3C-silicon carbide in F4̄3m, H on the C site, charge state +1, off-site H (interstitial–vacancy-like), free-carrier scattering neglected, defect concentration 1×10²⁰ cm⁻³ | HSE06 (partly with r2SCAN force constants) + T-matrix and Boltzmann transport (remark: the same calculation in r2SCAN missed its lab check on dopants that give free carriers; from a small supercell, whose images affect the defect strongly) | avg. phonon-defect scattering rate (ΔM only, f = 2 THz): 0.0096 ns⁻¹ | avg. phonon-defect scattering rate (ΔM only, f = 3 THz): 0.049 ns⁻¹ | avg. phonon-defect scattering rate (ΔM only, f = 4 THz): 0.15 ns⁻¹ | avg. phonon-defect scattering rate (ΔM only, f = 6 THz): 0.78 ns⁻¹ | avg. phonon-defect scattering rate (ΔM only, f = 8 THz): 2.9 ns⁻¹ | avg. phonon-defect scattering rate (ΔM only, f = 12 THz): 6.4 ns⁻¹